Computed values

| compound | space group | method | result |
|---|---|---|---|
| LiNi3Al4 | P4/mmm | r²SCAN | intrinsic (phonon-limited) resistivity along the easy transport direction at 300 K 8.92 micro-ohm cm; maximum-to-minimum directional resistivity ratio 1.61; phonon contribution to the resistivity at 77 K (Ziman formula, r2SCAN meta-GGA) 1.45 micro-ohm cm; r2SCAN phonon-limited TCR at 300 K 0.375 % per K; Drude momentum relaxation time at T = 300 K calculated with r²SCAN 14.2 fs; plasma energy ħω_p (r2SCAN) 5.80 eV |
| barium aluminum silicide Ba<sub>3</sub>Al<sub>2</sub>Si<sub>2</sub> | Immm | r²SCAN | intrinsic (phonon-limited) resistivity along the easy transport direction at 300 K 42.66 micro-ohm cm; maximum-to-minimum directional resistivity ratio 22.59; phonon contribution to the resistivity at 77 K (Ziman formula, r2SCAN meta-GGA) 14.65 micro-ohm cm; r2SCAN phonon-limited TCR at 300 K 0.36 % per K; Drude momentum relaxation time at T = 300 K calculated with r²SCAN 12.3 fs; plasma energy ħω_p (r2SCAN) 2.13 eV |
| RaSi | Cmcm | GGA-PBEsol | intrinsic (phonon-limited) resistivity along the easy transport direction at 300 K 23.66 micro-ohm cm; maximum-to-minimum directional resistivity ratio 6.45; phonon-limited electrical resistivity at 77 K from the Ziman formula 8.55 micro-ohm cm; phonon-limited temperature coefficient of resistivity α (300 K) 0.36 % per K; electron momentum relaxation time at 300 K (Drude model) 17.6 fs; unscreened plasma energy ħω_p calculated with the PBEsol functional 2.39 eV |
| PaCoRuSi2 | I-4m2 | GGA-PBEsol | intrinsic (phonon-limited) resistivity along the easy transport direction at 300 K 23.14 micro-ohm cm; maximum-to-minimum directional resistivity ratio 2.34; phonon-limited electrical resistivity at 77 K from the Ziman formula 5.39 micro-ohm cm; phonon-limited temperature coefficient of resistivity α (300 K) 0.38 % per K; electron momentum relaxation time at 300 K (Drude model) 20.3 fs; unscreened plasma energy ħω_p calculated with the PBEsol functional 2.54 eV |
| strontium copper germanide SrCu<sub>2</sub>Ge<sub>2</sub> | I4/mmm | r²SCAN | intrinsic (phonon-limited) resistivity along the easy transport direction at 300 K 7.96 micro-ohm cm; maximum-to-minimum directional resistivity ratio 1.74; phonon contribution to the resistivity at 77 K (Ziman formula, r2SCAN meta-GGA) 1.93 micro-ohm cm; r2SCAN phonon-limited TCR at 300 K 0.356 % per K; Drude momentum relaxation time at T = 300 K calculated with r²SCAN 12.9 fs; plasma energy ħω_p (r2SCAN) 5.83 eV |
| Li-Pt compound Li<sub>3</sub>Pt<sub>2</sub> | R-3m | r²SCAN | intrinsic (phonon-limited) resistivity along the easy transport direction at 300 K 3.40 micro-ohm cm; maximum-to-minimum directional resistivity ratio 7.41; phonon contribution to the resistivity at 77 K (Ziman formula, r2SCAN meta-GGA) 0.74 micro-ohm cm; r2SCAN phonon-limited TCR at 300 K 0.374 % per K; Drude momentum relaxation time at T = 300 K calculated with r²SCAN 23.9 fs; plasma energy ħω_p (r2SCAN) 6.55 eV |
| tantalum silicide TaSi | P2<sub>1</sub>3 | GGA-PBEsol | intrinsic (phonon-limited) resistivity along the easy transport direction at 300 K 19.94 micro-ohm cm; maximum-to-minimum directional resistivity ratio 1.00; 300 K nanowire resistivity for a square cross section 8 nm on a side 42.1 micro-ohm cm |
| Ni-Ti-Al compound Ni<sub>2</sub>TiAl | Fm-3m | GGA-PBEsol | intrinsic (phonon-limited) resistivity along the easy transport direction at 300 K 42.09 micro-ohm cm; maximum-to-minimum directional resistivity ratio 1.00; phonon-limited electrical resistivity at 77 K from the Ziman formula 7.66 micro-ohm cm; phonon-limited temperature coefficient of resistivity α (300 K) 0.35 % per K; electron momentum relaxation time at 300 K (Drude model) 6.4 fs; unscreened plasma energy ħω_p calculated with the PBEsol functional 4.25 eV |
| Na2Tl | Cmcm | GGA-PBEsol | intrinsic (phonon-limited) resistivity along the easy transport direction at 300 K 24.55 micro-ohm cm; maximum-to-minimum directional resistivity ratio 2.70; phonon-limited electrical resistivity at 77 K from the Ziman formula 8.34 micro-ohm cm; phonon-limited temperature coefficient of resistivity α (300 K) 0.34 % per K; electron momentum relaxation time at 300 K (Drude model) 7.6 fs; unscreened plasma energy ħω_p calculated with the PBEsol functional 4.28 eV |
| tin arsenide Sn<sub>4</sub>As<sub>3</sub> | R-3m | r²SCAN | intrinsic (phonon-limited) resistivity along the easy transport direction at 300 K 20.02 micro-ohm cm |
| YRh2 | Fd-3m | GGA-PBEsol | intrinsic (phonon-limited) resistivity along the easy transport direction at 300 K 24.60 micro-ohm cm; maximum-to-minimum directional resistivity ratio 1.00; 300 K nanowire resistivity for a square cross section 8 nm on a side 45.0 micro-ohm cm |
| sodium iridium silicide NaIr<sub>2</sub>Si<sub>2</sub> | I4/mmm | GGA-PBEsol | intrinsic (phonon-limited) resistivity along the easy transport direction at 300 K 26.61 micro-ohm cm; maximum-to-minimum directional resistivity ratio 1.04; phonon-limited electrical resistivity at 77 K from the Ziman formula 4.31 micro-ohm cm; phonon-limited temperature coefficient of resistivity α (300 K) 0.38 % per K; electron momentum relaxation time at 300 K (Drude model) 10.3 fs; unscreened plasma energy ħω_p calculated with the PBEsol functional 4.17 eV |